| compound | space group | functional | shear modulus of elasticity [GPa] | modulus of elasticity [GPa] |
|---|---|---|---|---|
| CuPdO2 (copper palladium oxide) | Pmmm | r²SCAN+U | 26 | 73 |